At the mBJ level, Ga₄SnSb₂S (space group I4̄2m, #121) (lattice fixed to that of Ga₄SnSb₂Se) shows a theoretical energy gap of 0.48 eV.